Simulation summary

When MoTi4Zr2N7 [C2/m, monoclinic] is calculated with PET-MAD-S 1.6 (machine-learned potential), the lowest optical phonon frequency at Γ (imaginary shown as negative) is -204.5 cm-1. We ran DSH on substitutional Bi on the Mo site (Bi_Mo) in ε-molybdenum(VI) oxide (with 12.5% bismuth) (remark: doubtful: differences from other cells or methods may come from unequal k-meshes, smearings or other settings) and found that its largest atomic spin magnetic moment is 0.967 μB. When a (110)-oriented surface of AgPd2V [P4/mmm, tetragonal] (thickness t = 3.9 Å) is calculated with PBEsol+SOC (remark: doubtful: it includes the strain energy of another functional's geometry), the E_surf is 1.9 J/m2. When a (110)-oriented surface of GaFeMn [I4mm, tetragonal] (thickness t = 5.5 Å) is calculated with DFT (PBEsol) (remark: doubtful: the cells may be in different spin or electronic states, so their differences needn't come from the stated change), the net spin moment is 0.6 Bohr magnetons per atom. When a (110)-oriented surface of Zn2CaSr3 [P4mm, tetragonal] (thickness t = 10.9 Å) is calculated with r2SCAN+SOC, the WF is 2.8 eV. We ran DFT (r2SCAN) on substitutional Ta on the vanadium site (Ta_V) in CrMo2VN4 [P3m1, trigonal] (on 1 of 4 sublattice sites) and found that its N(E) within ~0.4 eV of E_F is 0.397 states/eV per atom, its spin polarization around the Fermi energy is 9.20 %, its total magnetic moment per cell is 6.556 μB and its largest atomic spin magnetic moment is 2.260 μB. We ran MS0 on Pt4ThLaSi4 [Cmmm, orthorhombic] (remark: doubtful: it relaxed to a cell whose proportions differ from the given one's by over 8%) and found that its volume per atom is 18 Å³ per atom. When MnY2KO5 [Immm, orthorhombic] is calculated with DFT (r2SCAN), the volume per atom is 13 Å³ per atom. We ran optPBE-vdW on a neutral Cr antisite on the Li site (Cr_Li) in a sheet of CrLiBr4 (36-atom supercell) and found that its total magnetic moment per cell is 23 μB and its largest atomic spin magnetic moment is 3.584 μB. When a (110)-oriented surface of Ni2Sc3Mg2 [Cmmm, orthorhombic] (thickness t = 3.6 Å) is calculated with DFT (PBEsol), the E_surf is 1.4 J/m2. We ran N12 on the (110) surface of Sc2ZnGa [Fm-3m] (11.7 Å film) (remark: doubtful: it includes the strain energy of another functional's geometry) and found that its E_surf is 1.5 J/m2. We ran DFT (r2SCAN) on InTiHfN [P-3m1, trigonal] and found that its E_form is -1.2 eV atom⁻¹. We ran DFT (r2SCAN) on Cd3Mg3STe5 [P3m1, trigonal] and found that its unit-cell parameter a is 4.524 Å and its cell length c is 22.18 Å. We ran DFT (PBEsol) on a (10-11)-oriented surface of Ga8Pt6Si [R-3, rhombohedral] (thickness t = 11.7 Å) and found that its WF is 4.7 eV. Experimentally, undoped GeO2 (rutile, P42/mnm) has a band gap of 4.6 eV. We ran SG4 on substitutional Ni on the Ge site (Ni_Ge) in tetragonal germania (on 1 of 16 sublattice sites) and found that its calculated widest band gap in the vicinity of the Fermi level is 0.907 eV and its calculated HOMO-LUMO energy gap ΔE_HL is 0.648 eV. When substitutional O on the N site (O_N) in MoTiN2 [P-3m1, trigonal] (on 1 of 18 sublattice sites) is calculated with DFT (PBEsol), the energy of substitution is -1.6 eV.